orthorhombic potassium niobate, Ru substitutional on Nb, substituted fraction x = 1/8 by r2SCAN+D3(BJ)-ATM → theoretical widest band gap in the vicinity of the Fermi level 1.276 eV, theoretical ε(lowest unoccupied) − ε(highest occupied) 1.276 eV
Sb4SSe3Te2 in Cm, no. 8, neutral Te vacancy defect (3-fold site), calculated in a cell of 30 atoms by vdW-DF-C09 (remark: doubtful: the cells may differ in a second way, such as a distortion that only some of them made, so their differences needn't come from the stated change) → theoretical widest band gap in the vicinity of the Fermi level 0.473 eV, theoretical ε(lowest unoccupied) − ε(highest occupied) 0.473 eV